{"formula": "GeNb2SiSb2", "sg": "P-4m2", "xc": "PBEsol", "energy of formation [eV per atom]": -0.46}
{"formula": "hexagonal PtYP", "sg": "P-6m2, hexagonal", "xc": "r²SCAN", "lowest optical phonon at the zone centre (negative if imaginary) [cm⁻¹]": 63.96}
{"formula": "tetragonal GaSr2Ba", "sg": "P4mm, tetragonal", "xc": "MS2", "remark": "doubtful: it includes the strain energy of another functional's geometry", "energy of formation [eV per atom]": -0.18}
{"formula": "cubic HgSr3F8", "sg": "Pm-3m, cubic", "xc": "PBEsol", "volume [Å³ per atom]": 15.6}
{"formula": "orthorhombic MoCrNb", "sg": "Imma, orthorhombic", "xc": "PBEsol", "volume [Å³ per atom]": 15.1}
{"formula": "orthorhombic Pt2NiNb", "sg": "Pmmn, orthorhombic", "xc": "PBEsol", "volume [Å³ per atom]": 14.3}
{"formula": "tetragonal Ca3PIBr2", "sg": "P4/mmm, tetragonal", "xc": "HSE06", "energy of formation [eV per atom]": -1.83}
{"formula": "SnCdTe2", "sg": "P3m1", "case": "-1.5% biaxial strain in the (0001) plane", "xc": "rVV10", "volume [Å³ per atom]": 37.4}
{"formula": "monoclinic PbThLi2Se4", "sg": "P2/m, monoclinic", "xc": "TASK", "hole mass (harmonic mean over directions) [m_e]": 0.715}
{"formula": "orthorhombic MoVTi2N2", "sg": "Imm2, orthorhombic", "case": "ε_[001] = -3%, uniaxial", "xc": "MACE-MPA-0 (machine-learned potential)", "volume [Å³ per atom]": 11.7}
{"formula": "tetragonal LiCs2OCl", "sg": "P4/mmm, tetragonal", "xc": "r²SCAN", "density [g/cm³]": 3.900, "mean distance to the nearest neighbour [Å]": 2.676, "lattice constant a [Å]": 6.079, "lattice constant c [Å]": 3.736, "mean distance from the Cs site to its 2 nearest neighbours [Å]": 3.039}
{"formula": "orthorhombic InGa3As2Bi2", "sg": "Amm2, orthorhombic", "xc": "r²SCAN", "density of states within about 0.2 eV of the Fermi level [states/eV per atom]": 0.035}